Crystal	Case	Functional	Remark	Result
pristine Cu(111)	reaction [C8H18O3P]* + Ru(tmm)(CO)3 → [C8H18O3P]Ru(tmm)(CO)2* + CO (Ru(tmm)(CO)3 = tricarbonyl(trimethylenemethane)ruthenium) at a full inhibitor layer of octylphosphonic acid (bound by OctPO3H2 → PC8H18O3* + ½ H2; 5.4 per nm²), 1.48 nm² surface unit cell, gas-phase pressure of 10 Pa	transition-state theory on r2SCAN+rVV10	not checked against measurements; an inhibitor lifts off the surface, over an unknown barrier; from a constrained structure, not a true saddle; the final products' energy is unknown; with estimated vibrations	log10 of net reaction events per site per second at 150 °C, disregarding competing reactions -74.4; log10 of net reaction events per site per second at 250 °C, disregarding competing reactions -60.4; log10 of net reaction events per site per second at 350 °C, disregarding competing reactions -50.8
bare TiN(100)	reaction NiCp2 → Ni(C5H5)* + C5H5* (NiCp2 = bis(cyclopentadienyl)nickel) at a full inhibitor layer of butanethiol (bound by BuSH → C4H9S* + ½ H2; 5.6 per nm²), 1.78 nm² cell, gas at 10 Pa	transition-state theory on r2SCAN+rVV10	not checked against measurements; from a constrained structure, not a true saddle; the final products' energy is unknown; the inhibitors move aside, over an unknown barrier; the reference layer relaxed to a lower form; with estimated vibrations	log10 of net reaction events per site per second at 150 °C, disregarding competing reactions -76.6; log10 of net reaction events per site per second at 250 °C, disregarding competing reactions -62.0; log10 of net reaction events per site per second at 350 °C, disregarding competing reactions -52.0
alpha-cristobalite SiO2(101) with 4.9 surface OCH3 sites/nm²	reaction OMe* + MoOCl4 → Cl* + MoOCl3(OMe), 1.63 nm² surface unit cell, gas-phase pressure of 10 Pa	transition-state theory on r2SCAN+rVV10	this method missed its lab check on sticking probabilities	log10 of net reaction events per site per second at 150 °C, disregarding competing reactions -10.0; log10 of net reaction events per site per second at 250 °C, disregarding competing reactions -8.4; log10 of net reaction events per site per second at 350 °C, disregarding competing reactions -7.3; log10 of net reaction events per site per second at 450 °C, disregarding competing reactions -6.5
amorphous HfO2 with 6.7 OH per nm²	reaction O-H* + HfCpCl3 → O-HfCl3* + CpH (HfCpCl3 = trichloro(cyclopentadienyl)hafnium) at a full inhibitor layer of (dimethylamino)trimethylsilane (bound by SiMe3(NMe2) + H* → SiC3H9* + C2H7N; 2.5 per nm²), 1.19 nm² cell, gas at 10 Pa	transition-state theory on r2SCAN+rVV10	not checked against measurements; one patch of a glass that a learned potential made; with estimated vibrations	log10 of net reaction events per site per second at 150 °C, disregarding competing reactions -13.4; log10 of net reaction events per site per second at 250 °C, disregarding competing reactions -11.4; log10 of net reaction events per site per second at 350 °C, disregarding competing reactions -10.1
bare Ru(0001)	reaction TiBr4 → TiBr3* + Br* at a full inhibitor layer of (dimethylamino)trimethylsilane (bound by SiMe3(NMe2) → SiC5H14N* + ½ H2; 1.9 per nm²), less one molecule per cell,, 1.57 nm² cell, gas at 10 Pa	transition-state theory on r2SCAN+rVV10	not checked against measurements; an unconfirmed saddle; other bonds change too; the inhibitors move aside, over an unknown barrier; the product can fall back, so it assumes a further step that takes 1 s; with estimated vibrations	log10 of net reaction events per site per second at 250 °C, disregarding competing reactions -2.8; log10 of net reaction events per site per second at 400 °C, disregarding competing reactions -2.1; log10 of net reaction events per site per second at 550 °C, disregarding competing reactions -1.6
pristine W(110)	reaction Hf(OtBu)4 → C16H35HfO4* + H* (by C-H scission; Hf(OtBu)4 = tetrakis(tert-butoxo)hafnium) at a full inhibitor layer of butanethiol (bound by BuSH → C4H9S* + ½ H2; 6.1 per nm²), less one molecule per cell,, 1.48 nm² surface unit cell, gas-phase pressure of 10 Pa	transition-state theory on r2SCAN+rVV10	not checked against measurements; assumes that the H is carried off; the reference layer relaxed to a lower form; with estimated vibrations	log10 of net reaction events per site per second at 150 °C, disregarding competing reactions -27.6; log10 of net reaction events per site per second at 250 °C, disregarding competing reactions -23.8; log10 of net reaction events per site per second at 350 °C, disregarding competing reactions -21.1
bare Pt(111)	reaction C2H5O* + H2O → EtOH + OH* at a full inhibitor layer of ethanol (bound by EtOH → C2H5O* + ½ H2; 4.2 per nm²), 1.67 nm² cell, gas at 10 Pa	transition-state theory on r2SCAN+rVV10	this method missed its lab check on layers' densities and losses; other bonds change too; the loss may only thin the layer	log10 of net reaction events per site per second at 150 °C, disregarding competing reactions -5.5; log10 of net reaction events per site per second at 250 °C, disregarding competing reactions -4.2; log10 of net reaction events per site per second at 350 °C, disregarding competing reactions -3.2; log10 of net reaction events per site per second at 450 °C, disregarding competing reactions -2.6
amorphous Al2O3 with 7.2 OH per nm²	reaction O-H* + MoO2(acac)2 → O-MoO2(acac)* + Hacac (MoO2(acac)2 = bis(acetylacetonato)dioxomolybdenum) at a full inhibitor layer of acetic acid (bound by AcOH + OH* → C2H3O2* + H2O; 5.4 per nm²), 1.11 nm² cell, gas at 10 Pa	transition-state theory on optB88-vdW//r2SCAN+rVV10	not checked against measurements; crowded by its periodic images; one patch of a glass that a learned potential made; the inhibitors move aside, over an unknown barrier; the reference layer relaxed to a lower form; the slab has a lower form; with estimated vibrations	log10 of net reaction events per site per second at 150 °C, disregarding competing reactions -22.4; log10 of net reaction events per site per second at 250 °C, disregarding competing reactions -19.0; log10 of net reaction events per site per second at 350 °C, disregarding competing reactions -16.7